Computed values

Formula	Symmetry	Theory	Remark	Magnetic moment [Bohr magnetons per atom]
terbium orthoniobate	C2/c	r²SCAN	4f moments left out	0.00
Ta$_3$Te$_4$	P6$_3$/m	r2SCAN+rVV10	-	0.00
2H-barium nickel trioxide	-	r2SCAN+U	-	0.00
Ni$_5$O$_8$	R$\bar{3}$m	r²SCAN	-	0.00
Mg3MoN4	Pmn21	r2SCAN+rVV10	-	0.00
Ni$_8$Pt	I4/mmm	r²SCAN	-	0.73
RuAuBe2	Fm-3m	r²SCAN	-	0.00
Pu6HfO12	R-3	r²SCAN	-	1.47
YBiSe$_3$	R3m	HSE06+D3	-	0.00
alpha-Pb3V2O8	C2	r²SCAN	-	0.00
ordered FeGa$_{0.2}$Al$_{0.8}$	P4/mmm	r²SCAN	-	0.00
polonium(IV) oxide	Fm$\bar{3}$m	r²SCAN	-	0.00
ordered Mg$_{0.5}$Zn$_{0.5}$Te$_{0.5}$S$_{0.5}$	P3m1	r2SCAN+rVV10	-	0.00
DyMo$_4$Tc$_2$Se$_8$	P$\bar{1}$	r²SCAN	4f moments left out; the magnetic order is undecided	0.03
NiTi2O5	Cmcm	r2SCAN+U	-	0.00
RbBaPS4	Pnma	r2SCAN+rVV10	-	0.00